rutile SnO2 (P42/mnm, no. 136), Tc(Sn), charge +1, spin 1, about C2h symmetry, nucleus: Tc with 6 O at 1.94 to 1.99 Å, part of the defect and with the most spin
functional: r2SCAN on HSE06 geometries
spin density integrated over the atom's Voronoi cell: 1.579 electrons

cubic Nb (Im-3m, no. 229), Au_Nb at the 1/2⟨111⟩ edge dislocation, Burgers vector 1/2⟨111⟩, line along ⟨112⟩, glide plane (110), one defect per 8.0 Å of line
functional: PBEsol
nearest-neighbor distance of Au at the dislocation core: 2.64 Å
Löwdin charge on Au at the dislocation core: 0.66 e
lowest-energy site to core center distance: 0.8 Å
excess Voronoi cell volume at its preferred segregation site in the solute-free core: -3.1 %